Q: What does r2SCAN meta-GGA give for CrAl2 (Pnma) (spins ferromagnetic)?
A: The density of states N(E) averaged over approximately EF ± 0.4 eV is 0.459 states/eV per atom, the DOS spin polarization near EF is -16.19 % and the maximum atom-resolved spin moment is 2.122 Bohr magnetons.

Task: estimate the HSE03 result for Cd2 Mg1 Y2 Zn2 (P1̄, No. 2).
Answer: density of states N(E) averaged over approximately EF ± 0.4 eV 0.502 states/eV per atom

Task: estimate the r2SCAN+D3(BJ) result for ordered Hf₀.₂₅Zr₀.₂₅Ti₀.₅Te₂ (P2/m, No. 10).
Answer: density of states N(E) averaged over approximately EF ± 0.4 eV 0.383 states/eV per atom

Q: What does HSE06 hybrid DFT give for BaSrZrTaO6 (I-4m2)?
A: The density of states N(E) averaged over approximately EF ± 0.4 eV is 0.174 states/eV per atom.

Task: estimate the DFT (PBEsol) result for Ag2 Cu1 In1 S4 (Aem2, No. 39).
Answer: density of states N(E) averaged over approximately EF ± 0.4 eV 0.612 states/eV per atom and energy relative to the ordered I4̄ structure 5.653 meV atom⁻¹

Q: What does MS-PBEl give for B4 Cr1 W1 (P6/mmm, No. 191)?
A: The density of states N(E) averaged over approximately EF ± 0.4 eV is 0.371 states/eV per atom, the DOS spin polarization near EF is 7.86 % and the maximum atom-resolved spin moment is 2.209 Bohr magnetons.

Task: estimate the DFT (PBEsol) result for Al3 Pd5 (Cmmm, No. 65).
Answer: density of states N(E) averaged over approximately EF ± 0.4 eV 0.320 states/eV per atom

Q: What does r2SCAN+SOC give for Mg3PbH2 (Cmcm)?
A: The density of states N(E) averaged over approximately EF ± 0.4 eV is 0.077 states/eV per atom.

Q: What does HSE12 give for Rh1 Sn2 (Cmce, No. 64) (uniaxial ε_[100] = +2%, ε⊥ = 0) (remark: doubtful: the average over energy may be far from the value at the Fermi level itself, and can even change the other way)?
A: The density of states N(E) averaged over approximately EF ± 0.4 eV is 0.267 states/eV per atom.

Q: What does DFT (PBEsol) give for ordered Ta₀.₅Nb₀.₅Au₃Zn₂ (P4/mmm, No. 123) (pressure: 15 GPa)?
A: The density of states N(E) averaged over approximately EF ± 0.4 eV is 0.395 states/eV per atom.

Q: What does HSE06 hybrid DFT give for NbCo2 (P63/mmc) (-1.5% uniaxial strain along [0001], other dimensions held)?
A: The density of states N(E) averaged over approximately EF ± 0.4 eV is 0.456 states/eV per atom, the DOS spin polarization near EF is 5.26 % and the maximum atom-resolved spin moment is 2.189 Bohr magnetons.

Task: estimate the LAK result for Al3 B3 N4 Sb2 (P3m1, No. 156) (remark: doubtful: the average over energy may be far from the value at the Fermi level itself, and can even change the other way).
Answer: density of states N(E) averaged over approximately EF ± 0.4 eV 0.121 states/eV per atom